According to MACE-MPA-0+D3(BJ) (machine-learned potential), ordered Sn0.75Si0.25O2 in No. 47 (ordered Pmmm structure with 0% unlike-atom pairs) has a ΔE relative to the Immm configuration of 58.53 meV per atom.
According to DFT-r2SCAN, Sn2GeSiO8 in No. 35 (remark: doubtful: it includes the strain energy of another functional's geometry) has a formation energy per atom of -2.08 eV per atom.
At the DFT-PBE level, ordered In0.75Ga0.25N in No. 6 (+2% biaxial strain parallel to (001), zero out-of-plane strain) shows a nearest-neighbor distance averaged over all atoms of 2.104 Å, a shortest Ga–neighbor distance in the first coordination shell of 2.004 Å and a maximum first-shell bond length around gallium of 2.095 Å.
According to DFT-PBEsol, the silver copper oxide AgCu3O2 in No. 64 has a lattice parameter a of 5.730 Å, a crystal density of 6.610 g/cm^3, a nearest-neighbor distance averaged over all atoms of 1.874 Å, a shortest Cu–neighbor distance in the first coordination shell of 1.818 Å and a maximum first-shell bond length around copper of 1.818 Å.
At the DFT-PBEsol level, Ti4Nb4Si5Ge3 in No. 6 (uniaxial strain ∥ [100]: -0.75%) shows a cell volume per atom of 15.3 Å³/atom.
According to DFT-PBEsol, CdHgSTe in No. 156 (-1.5% biaxial strain parallel to (0001), zero out-of-plane strain) has an energy relative to the unstrained structure of 4.918 meV per atom and an avg. in-plane stress (+ = tension) of -1.692 GPa.
According to DFT-PBEsol, intermetallic CaMg2Bi2 in No. 164 has a single-crystal elastic constant C33 of 62.47 GPa, a single-crystal elastic constant C44 of 26.12 GPa, a ν_VRH of 0.240, a polycrystalline longitudinal sound velocity of 3.509 km s⁻¹, a polycrystalline shear wave velocity of 2.052 km s⁻¹ and a Debye temperature from elastic constants of 219.3 K.
According to DFT-r2SCAN, the copper ruthenium palladium nitride Cu6RuPdN2 in No. 123 has a magnetization M of 0.20 Bohr magnetons per atom.
At the DFT-PBEsol level, the lithium bismuth sulfide LiBiS3 in No. 167 shows a crystal density of 4.793 g/cm^3, a nearest-neighbor distance averaged over all atoms of 2.426 Å, a lattice parameter a of 7.223 Å, a c of 14.36 Å and a mean distance between the sulfur site and the 3 closest atoms of 2.593 Å.
According to PBE0@PBE, ordered AlSe0.5S0.5 in No. 164 has a calculated band gap of 2.61 eV.
According to MS2, IrV3O8 in C2/m has a magnetization M of 0.17 Bohr magnetons per atom.
At the MACE-MPA-0 (machine-learned potential) level, In2GaAlN4 in P3m1 shows a cell volume per atom of 13.6 Å³/atom.